Simulation summary

Task: estimate the PBEsol ΔSCF on r2SCAN+rVV10 geometries result for a surface Al atom (bonded to 7 Al, and to O of the adsorbate; 0.3 Å above the adsorbate-free surface's top heavy atom) beside intact adsorbed acetylacetone (enol) on Al(111) (clean surface) (coverage 0.91 per nm²) (remark: its lab check passed, but had no case like this).
Answer: core-level Al 2p3/2 binding energy (from the Fermi level, calibrated to one measured line) 73.13 eV and core-level Al 2p3/2 binding-energy shift (relative to the substrate's own line) 0.48 eV

Task: estimate the r2SCAN meta-GGA result for Al_La in hexagonal La2O3 (No. 164) (in its lowest form at each charge) (remark: not checked against measurements).
Answer: transition level above valence band (+1/0) 0.08 eV, pressure coefficient of the transition level's height above the valence band (+1/0) 0 meV/GPa and pressure coefficient of the transition level's depth below the conduction band (+1/0) 2 meV/GPa

Q: What does ωB97M-V//ωB97X-D3(BJ) give for dissociative ionization of gaseous Si(CF3)F to SiF⁺ + CF3 + 2e⁻ by electron impact (remark: not checked against measurements)?
A: The thermochemical threshold energy at 0 K is 10.29 eV.

Q: What does ωB97M-V//ωB97X-D3(BJ) give for the gas-phase ligand exchange B(CH3)3 + AlCl3 → BCl(CH3)2 + Al(CH3)Cl2?
A: The Eckart tunneling factor at the highest transition state (100 °C) is 1, the Eckart tunneling factor at the highest transition state (200 °C) is 1, the Eckart tunneling factor at the highest transition state (300 °C) is 1 and the Eckart tunneling factor at the highest transition state (400 °C) is 1.

Task: estimate the RPBE + Boltzmann transport result for θ-TaN (P-6m2) (remark: the same calculation in r2SCAN missed its lab check).
Answer: phonon-limited resistivity at 373 K (along a) 38.9 μΩ cm, phonon-limited resistivity at 373 K (along c) 61.4 μΩ cm and phonon-limited resistivity at 373 K (averaged over directions) 44.3 μΩ cm

Q: What does ωB97M-V//ωB97X-D3(BJ) give for the gas-phase dissociation ZrMeF2 → ZrMeF + F (remark: not checked against measurements; a ground state's spin is unsure)?
A: The bond dissociation energy at 0 K is 6.98 eV.

Q: What does rev-vdW-DF2 give for the reaction CCHCH2CCCH2CHC* + O* → CCHCH2CCCHCHC* + OH* on Ir(211) (remark: this method missed its lab check)?
A: The activation barrier from the separately adsorbed reactants is 1.11 eV.

Task: estimate the ωB97M-V//ωB97X-D3(BJ) result for ICl → I + Cl (gas phase) (remark: not checked against measurements).
Answer: bond dissociation energy at 0 K 2.04 eV

Q: What does r2SCAN + T-matrix and Boltzmann transport give for As_i in diamond-cubic Ge (No. 227) (charge -1, no free-carrier scattering, 1e20 defects/cm³, 300 K, relaxation-time approximation) (remark: this method missed its lab check on dopants that give free carriers; rough, as an atom is too loosely held to be harmonic)?
A: The phonon frequency (below which 50% of the heat is carried) is 0.86 THz and the phonon mean free path (below which 50% of the heat is carried) is 870 nm.

Q: What does PBEsol ΔSCF on r2SCAN+rVV10 geometries give for a surface Ru atom (bonded to 9 Ru, and to Cl of the adsorbate; 1.2 Å below the adsorbate-free surface's top heavy atom; one of 2 alike) beside intact adsorbed TaCl5 on O(2×2)/Ru(0001) surface with hcp-site O at 1/4 ML coverage (coverage 0.99 per nm²) (remark: its lab check passed, but had no case like this)?
A: The core-level Ru 3d5/2 binding energy (from the Fermi level, calibrated to one measured line) is 279.70 eV and the core-level Ru 3d5/2 binding-energy shift (relative to the substrate's own line) is -0.30 eV.

Task: estimate the scalar-relativistic r2SCAN result for the Ca–Pb pair (neutral atoms, isolated) (lowest electronic state found).
Answer: energy of the next electron configuration found above the lowest (2.2 Å apart) 0.09 eV, energy of the next electron configuration found above the lowest (2.4 Å apart) 0.38 eV and energy of the next electron configuration found above the lowest (2.6 Å apart) 0.48 eV

Task: estimate the LAK on r2SCAN geometries result for an H atom (neighbours Ga at 1.61 Å (which has 3 O), Zn at 1.74 Å (3 O); nearest O at 2.77 and 2.81 Å) at an O vacancy holding one H (charge 0; as H on metal; the missing O was bonded to 1 Ga and 3 Zn; nearest metals Ga at 1.6 Å, Zn at 1.8 Å, Zn at 2.2 Å, Zn at 3.7 Å and Zn at 3.8 Å) in low-density amorphous InGaZnO4 (4.75 g/cm³) (remark: not checked against measurements; a learned potential made the glass; this form is never the stable one in HSE06).
Answer: isotropic ¹H hyperfine coupling 2.4 MHz, principal ¹H hyperfine value (smallest in size) 1.2 MHz, principal ¹H hyperfine value (middle in size) 1.7 MHz and principal ¹H hyperfine value (largest in size) 4.4 MHz

Q: What does ωB97M-V/SMD//B3LYP-D4 give for the aqueous reaction H2O + Si(OH)3(CH2Cl) → CH3Cl + Si(OH)4 (undissociated molecules at 1 mol/L in pure water, no explicit solvent) (remark: checked against only a few measurements)?
A: The Gibbs energy of reaction at 25 °C is -112.2 kJ/mol and the electronic energy of reaction is -100.8 kJ/mol.

Q: What does ωB97M-V on a saddle from the learned potential OrbMol-v2 give for the gas-phase ligand exchange RuCp2 + Al(CH3)3 → Ru(CH3)Cp + Al(CH3)2Cp (remark: not checked against measurements; DFT didn't confirm this saddle)?
A: The transition-state electronic energy relative to the separated reactants (singlet path, step 1 of 2) is 138.9 kJ/mol.

Q: What does r2SCAN-D4//ωB97X-D3(BJ) give for the gas-phase electron–SnH2Br2 collision process yielding the SnH2Br⁺ fragment ion, a neutral Br atom and 2 free electrons (remark: not checked against measurements)?
A: The thermochemical threshold energy at 0 K is 11.11 eV.

Q: What does r2SCAN meta-GGA give for cleavage along a (111) plane decorated with H interstitials in Si (No. 227) (15.61 H per nm² or 2 per primitive cell of the plane, neutral cell, cut between atomic planes 2.36 Å apart) (remark: not checked against measurements; the guests by themselves already part the crystal)?
A: The change in the relaxed work of separation per H atom (its segregation energy from the crystal to the new surface, negative if it embrittles) is -1.25 eV, the relative change in the relaxed work of separation (from the pure crystal's) is -99.9 % and the relaxed work of separation (both faces together) is 0.004 J/m².

Task: estimate the PBEsol + non-self-consistent spin-orbit coupling on rescaled r2SCAN geometries result for a substrate-free layer, 0.55 nm thick, parallel to the (0001) plane of Pd2Si (No. 189) (3 atomic layers, both faces Pd/Si-terminated and cut 1.75 Å above the next Pd/Si layer).
Answer: density of states at the Fermi level 0.758 states/(eV atom)

Task: estimate the transition-state theory on HSE06-D3(BJ)//r2SCAN+rVV10 result for the reaction H(g) + Cl* → HCl(g) (abstraction by a radical) at a surface Si atom on 4H-SiC (11-20) surface with the remaining sites H-covered (a neighbouring C bears H, 1.07 nm² cell) (remark: r2SCAN+rVV10 missed its lab check on barriers).
Answer: log10 of the rate of crossing the barrier in s⁻¹ (from the gas at 1 Torr, per free site, 1100 °C) 3.3, log10 of the rate of crossing the barrier in s⁻¹ (from the gas at 1 Torr, per free site, 1350 °C) 3.7 and log10 of the rate of crossing the barrier in s⁻¹ (from the gas at 1 Torr, per free site, 1600 °C) 4.0

Task: estimate the PBE0-D3(BJ)//ωB97X-D3(BJ) result for the gas-phase dissociative ionization e⁻ + HfF(NMe2)3 → Hf(NMe2)3 + F⁺ + 2 e⁻ (remark: not checked against measurements).
Answer: thermochemical threshold energy at 0 K 24.34 eV

Task: estimate the PBEsol ΔSCF on r2SCAN+rVV10 geometries result for a C atom (in CH3; bonded to 3 H, and to Al of the surface) of reacted AlMe3 (split into C2H6Al (on Al and O) and CH3 (on Al)) on clean amorphous Al2O3 (coverage 0.90 per nm²) (remark: not checked against measurements; one small patch, and a learned potential made the glass; other products may be lower).
Answer: core-level C 1s binding-energy shift (relative to C bonded to 3 H and Al in gaseous AlMe3) -0.67 eV

Task: estimate the PBE0-D3(BJ)//ωB97X-D3(BJ) result for the gas-phase reaction RuCp2 + Si(OH)4 → Ru(OSi(OH)3)Cp + CpH (second reactant: a molecular model of a silanol, in a model with no Si-H; surface modeled: silica) (remark: not checked against measurements; the new group bends back onto the metal, which a surface may not allow).
Answer: reaction enthalpy at 298 K 235.7 kJ/mol

Task: estimate the PBE0-D3(BJ)//ωB97X-D3(BJ) result for the ionizing collision of an electron with a free AsOI2 molecule producing AsI2 + O⁺ + 2e (remark: not checked against measurements).
Answer: thermochemical threshold energy at 0 K 17.21 eV

Q: What does DD-r2SCAN give for Sb_N in wurtzite GaN (net spin 2 μB at charge +2 and 1 μB at charge +1) (remark: the spin is unsure; such values missed their lab check)?
A: The relaxation energy (charge +2, from the geometry of charge +1) is 0.47 eV, the Huang Rhys factor (charge +2, from the geometry of charge +1) is 13, the effective phonon energy (charge +2, along the +2/+1 configuration coordinate) is 29 meV, the relaxation energy (charge +1, from the geometry of charge +2) is 0.53 eV, the Huang Rhys factor (charge +1, from the geometry of charge +2) is 14 and the effective phonon energy (charge +1, along the +2/+1 configuration coordinate) is 32 meV.

Q: What does harmonic transition-state theory on optB88-vdW//rev-vdW-DF2 give for the elementary step SiHI2* → SiI2* + H* at the Co/Si-terminated (110) surface of CoSi2 (remark: the same calculation in rev-vdW-DF2 missed its lab check on barriers; an adsorbate has partly split)?
A: The log10 of the backward rate constant in s⁻¹ (300 °C, per site at unit coverages) is 10.9.

Task: estimate the ωB97M-V//ωB97X-D3(BJ) result for removal of one neutral bromine atom from BHBr2⁺ in vacuum to leave BHBr⁺ (remark: not checked against measurements).
Answer: dissociation energy at 0 K 1.24 eV

Q: What does PBEsol + Boltzmann transport with electron-phonon scattering give for Cs (P63/mmc) (remark: the same calculation in r2SCAN missed its lab check on Hall coefficients for a constant mean free path)?
A: The ordinary weak-field Hall coefficient at 295 K (negative if electron-like) (field along a) is -6.38 ×10⁻¹⁰ m³/C, the ordinary weak-field Hall coefficient at 295 K (negative if electron-like) (field along c) is -3.84 ×10⁻¹⁰ m³/C, the ordinary weak-field Hall coefficient at 295 K (negative if electron-like) (averaged over directions) is -5.54 ×10⁻¹⁰ m³/C and the phonon-limited Hall mobility at 295 K (from the means over directions) is 21 cm²/(V s).

Task: estimate the PBEsol on HSE06 geometries result for the N_O-V_O associate in Si2N2O (No. 36) (charge +2, spin 1/2, about Cs symmetry, nucleus: N with 3 Si at 1.70 to 1.73 Å, 2.78 Å from the atom with the most spin, mean of 2 alike).
Answer: isotropic ¹⁴N hyperfine coupling a 0.96 MHz, axial ¹⁴N hyperfine coupling b (A∥ = a + 2b) 3.08 MHz, quadrupole coupling eQVzz/h of ¹⁴N -1.67 MHz and net spin on the atom (in its Voronoi cell) 0.057 electrons

Q: What does scalar-relativistic ωB97M-V give for the Mn–Ge pair (neutral atoms, isolated) (lowest electronic state found, head-on collision, by centre-of-mass energy) (remark: not checked against measurements)?
A: The distance of closest approach (at 1000 eV) is 0.538 Å and the distance of closest approach (at 3000 eV) is 0.3811 Å.

Q: What does ωB97X-D3(BJ) give for an intermediate of the gas-phase ligand exchange Ir(acac)(CO)2 + SiH2Cl2 → IrCl(CO)2 + SiH2ClOC(CH3)(CHC(CH3)(O)) (singlet, with both the old and the new bonds; acac: acetylacetonate)?
A: The Ir-O distance (bond that the reaction breaks) is 2.09 Å, the Ir-O Mayer bond order (bond that the reaction breaks) is 0.36, the Si-Cl distance (bond that the reaction breaks) is 2.18 Å, the Si-Cl Mayer bond order (bond that the reaction breaks) is 0.83, the Ir-Cl distance (bond that the reaction forms) is 2.45 Å and the Ir-Cl Mayer bond order (bond that the reaction forms) is 0.42.

Task: estimate the r2SCAN-D4//ωB97X-D3(BJ) result for gaseous SeH(NMe2) (name: (dimethylamido)hydridoselenium) (remark: not checked against measurements).
Answer: vertical ionization energy 8.70 eV, adiabatic ionization energy 7.49 eV, adiabatic electron affinity (the anion is in loosely held pieces) 0.73 eV and anion vertical detachment energy (the anion is in loosely held pieces) 2.54 eV

Q: What does r2SCAN with HSE06 band edges give for C_N in c-BN (remark: a further charge may be stable; this method missed its lab check)?
A: The highest stable charge is 0.00 e and the lowest stable charge is -1 e.

Task: estimate the r2SCAN meta-GGA result for Ca substituting for In at the I1 intrinsic stacking fault on (0001) in InN (No. 186) (charge -1) (remark: not checked against measurements).
Answer: segregation energy (on the site nearest the fault plane, negative if bound, from the side of the polar fault on which the guest's energy is lower) 0.072 eV and segregation energy (on the lowest site near the fault, negative if bound, from the side of the polar fault on which the guest's energy is lower) 0.000 eV